Computed values

| compound | symmetry | functional | result |
|---|---|---|---|
| ordered Sr0.5Ca0.5Cu5 | Pmmm | r2SCAN meta-GGA | resistivity times mean free path along worst axis 15.4 ×10⁻¹⁶ Ω m² |
| CaLa2Si6 | P6/mmm | r2SCAN meta-GGA | interband ε2 (3 eV) 8.8; interband ε2 (5 eV) 8.3 |
| SrLaPdAu | Amm2 | r2SCAN meta-GGA | mean interband ε2 from 800 to 2500 nm 26 |
| perovskite-type LuRh3B | - | r2SCAN meta-GGA | mean spins with what they induce (Rh) 0.15 μB |
| Sr2Cu5Al5 | Amm2 | r2SCAN meta-GGA | nearest neighbours (Cu–Al) 2.46 Å; nearest neighbours (Sr–Cu) 3.20 Å |
| C7H6O4S | P21/c | r²SCAN+rVV10 | energy above hull 198 meV/atom; cohesive energy 5.03 eV/atom; density 1.69 g/cm³ |
| KTiSn2Cl8 | P2/m | r²SCAN+U+rVV10 | quadrupole coupling size (Ti) 41.4 MHz; highest NQR line (Ti) 8.88 MHz; field gradient Vzz (Sn) 4.68 ×10²¹ V/m²; field gradient's asymmetry (Sn) 0.83 |
| Sc4RuAg3 | P4/mmm | r2SCAN meta-GGA | bulk modulus 100 GPa |